First-principles data

[revTPSS] HfTiNbMn3 in I4/mmm (remark: doubtful: it includes the strain energy of another functional's geometry): enthalpy of formation = -0.15 eV per atom
[r²SCAN] monoclinic NiSe₂O₅ in #15, neutral O vacancy (V_O) (site 1 of 3), cell size N_atoms = 32: calculated largest gap near E_F = 1.813 eV, calculated highest occupied to lowest unoccupied eigenvalue gap = 1.813 eV
[PBE0] K3H2F in I4/mmm: calculated largest gap near E_F = 5.852 eV, calculated highest occupied to lowest unoccupied eigenvalue gap = 5.852 eV
[GGA-PBEsol] orthorhombic Al₃NiCu in #63: enthalpy of formation = -0.30 eV per atom
[HISS] rhombohedral Al₄InAs₄Sb in #160, (112̄0) face, 6.2 Å thin film: ionization energy = 5.75 eV
[HSE12] hexagonal Zn₂Ta in #194, In-on-Zn substitution (In_Zn) (6-fold site), 1 of 24 replaced: density of states N(E) averaged over approximately E_F ± 0.4 eV = 0.291 states/eV per atom
[GGA-PBEsol] monoclinic CoTiSi in #11, (010) face, 3.6 Å thin film: density of states N(E) averaged over approximately E_F ± 0.2 eV = 0.889 states/eV per atom, spin polarization around the Fermi energy = 3.22 %, maximum local spin moment = 0.496 Bohr magnetons
[GAM] YNi4ZnSn2 in R-3m, (11-20) surface, 6.3 Å film (remark: doubtful: it includes the strain energy of another functional's geometry): surface energy = 1.24 J m⁻²
[r²SCAN] Ba4ZnIn2 in I4/mmm, Al substituting for In, 1 in 8: density of states N(E) averaged over approximately E_F ± 0.4 eV = 0.887 states/eV per atom
[GGA-PBEsol] cubic CoMn₃ in #221, Ru-on-Co substitution (Ru_Co), 1 of 8 replaced (remark: doubtful): lattice parameter a = 3.455 Å, average bond length at the dopant site (12 nearest neighbors) = 2.495 Å, change in average atomic volume = 1.318 %
[r2SCAN+D3(BJ)-ATM] Ba2Zn2O2SeTe in P3m1, (11-20) surface, 8.4 Å film: ionization energy = 4.42 eV
[GGA-PBEsol] trigonal AlZnNi₄Hf₂ in #164 (remark: without LO-TO splitting): highest phonon wavenumber at q = 0 (without LO–TO splitting) = 365 1/cm
[BEEF-vdW] tetragonal Co₄MoTi₅ in #123, neutral Ti vacancy (V_Ti) (site 2 of 3), cell size N_atoms = 40: density of states N(E) averaged over approximately E_F ± 0.4 eV = 1.079 states/eV per atom
[r²SCAN] hexagonal VInSe₂ in #187, (112̄0) face, 8.2 Å thin film: mean NN distance = 2.538 Å, geometric slab thickness excluding atomic radii = 7.322 Å, min. internuclear distance = 2.330 Å
[HSE12s] Co4Ni in I4/m (remark: doubtful: the cell isn't fully relaxed): net magnetic moment μ = 1.83 μB/atom
[SevenNet-0 (machine-learned potential)] trigonal GaInF₆ in #163, neutral O at an interstitial site (Oᵢ), 48 atoms per supercell, pure elements as reference: formation energy = 2.53 eV